Crystal & Space group & Case & Theory & Remark & Result \\
\hline
lanthanum bismuthide & P4/mmm & external pressure of 6 GPa & DFT (r2SCAN) & doubtful & average v$_{F}$ 3.914 10⁵ m/s \\
indium bismuthide & P$\bar{6}$m2 & +2% uniaxial deformation along [0001] & DFT (r2SCAN) & - & average v$_{F}$ 9.871 10⁵ m/s \\
Er-Zr-Co compound ErZrCo$_{2}$ & P4/mmm & - & DFT (PBEsol) & - & average v$_{F}$ 1.067 10⁵ m/s; spin polarization near the Fermi level -70.81 %; max. atomic spin moment m$_{s}$ 2.566 Bohr magnetons \\
tungsten carbide & P6$_{3}$/mmc & - & WC & doubtful & average v$_{F}$ 3.544 10⁵ m/s \\
Pb-Ga compound PbGa$_{2}$ & I4/mmm & - & DFT (LDA) & doubtful & average v$_{F}$ 12.36 10⁵ m/s \\
δ-tantalum nitride & - & - & DFT (LDA) & doubtful & average v$_{F}$ 9.880 10⁵ m/s \\
ordered Hf$_{0.5}$Zr$_{0.5}$N & P$\bar{6}$m2 & - & MS-PBEl & doubtful & average v$_{F}$ 4.805 10⁵ m/s \\
Rh2CuAl & P2/m & on the lattice of Ni2CuAl & DFT (PBEsol) & doubtful & average v$_{F}$ 4.884 10⁵ m/s \\